Simulation summary

1. Al2B3P5 in Cm: GGA-PBEsol mean nearest-neighbor distance d$_{NN}$(P) 1.994 Å
2. Li$_{4}$C$_{2}$PN$_{3}$ in Amm2, #38: GGA-PBEsol mean nearest-neighbor distance d$_{NN}$(P) 1.651 Å